## Ir1 Ni3(110) surface in No. 123, 5.5 Å film
r2SCAN+rVV10 results
DOS near EF (about ±0.2 eV): 1.396 states/eV per atom
spin polarization around the Fermi energy: -52.24 %
highest spin moment of any atom: 0.908 Bohr magnetons

## MnCoGe in Pnma, (010) surface, 3.7 Å film
HSEsol results
DOS near EF (about ±0.2 eV): 0.245 states/eV per atom
spin polarization around the Fermi energy: 39.51 %
highest spin moment of any atom: 4.103 Bohr magnetons

## Co3 Zn1(11-20) surface in No. 166, 3.8 Å film
HISS results
remark: doubtful: the cells may be in different spin or electronic states, so their differences needn't come from the stated change
DOS near EF (about ±0.2 eV): 0.132 states/eV per atom
spin polarization around the Fermi energy: 56.33 %
highest spin moment of any atom: 1.979 Bohr magnetons

## RhPdZnGa in F-43m, (110) surface, 8.5 Å film
r²SCAN results
remark: doubtful
DOS near EF (about ±0.2 eV): 0.370 states/eV per atom

## Sc4InBiN2 in P-6m2, (11-20) surface, 4.9 Å film
LDA results
DOS near EF (about ±0.2 eV): 0.921 states/eV per atom

## Mn1 Ru3(100) surface in No. 59, 8.3 Å film
r²SCAN results
remark: doubtful
DOS near EF (about ±0.2 eV): 0.775 states/eV per atom
spin polarization around the Fermi energy: 10.11 %
highest spin moment of any atom: 3.891 Bohr magnetons

## WC-type ruthenium monoboride(11-20) surface, 7.1 Å film
PBEsol results
DOS near EF (about ±0.2 eV): 0.562 states/eV per atom

## Ag1 Al2 Au2 Ca1(11-20) surface in No. 164, 4.4 Å film
r²SCAN results
remark: doubtful
DOS near EF (about ±0.2 eV): 0.636 states/eV per atom

## Ca2 Sr1 Zn3 in No. 123
mTASK results
DOS near EF (about ±0.2 eV): 0.615 states/eV per atom

## B1 Rh6 Sc2(111) surface in No. 225, 18.3 Å film
r2SCAN+SOC results
DOS near EF (about ±0.2 eV): 0.767 states/eV per atom

## V4Mo5 in I4/mmm, (110) surface, 12.9 Å film
vdW-DF-cx results
DOS near EF (about ±0.2 eV): 0.781 states/eV per atom

## Co1 Cu1 Ru2(11-20) surface in No. 187, 3.9 Å film
LDA results
DOS near EF (about ±0.2 eV): 1.455 states/eV per atom
spin polarization around the Fermi energy: -16.99 %
highest spin moment of any atom: 1.705 Bohr magnetons